Calculated properties

HSE06 ΔSCF on r2SCAN+rVV10 geometries predicts that a C atom (in C7H12HfNO; bonded to 3 H and N; one of 2 alike) of the adsorbed product of the step O-Hf(C5H5)(NMe2)2* + H2O → O-Hf(C5H5)(NMe2)(OH)* + HNMe2 (earlier: HfCp(NMe2)3 binds at O-H and loses NMe2 as HNMe2) on (101)-oriented α-cristobalite SiO2 with a single-silanol surface concentration of 4.9 × 10¹⁴ cm⁻² (at a coverage of 0.61/nm²) (remark: its lab check passed, but had no case like this; the product may have lower forms) has a C 1s core-electron binding energy (CEBE) from the adsorbate-free substrate's vacuum level on a scale anchored to one measured line of 291.05 eV.